## aqueous species Ge(C$_2$H$_3$NO$_2$)(OH)$_3$⁻, trigonal bipyramidal, singlet, ligand bound by 1 O on N and 1 carbonyl O; ligand, in any protonation state: acetohydroxamate
ωB97M-V/SMD//B3LYP-D4 with no outer waters results
Wiberg bond order from Ge to the ligand's O on N: 0.65
Wiberg bond order from Ge to the ligand's carbonyl O: 0.47
lowest Wiberg bond order from Ge to hydroxide: 0.64
highest Wiberg bond order from Ge to hydroxide: 0.70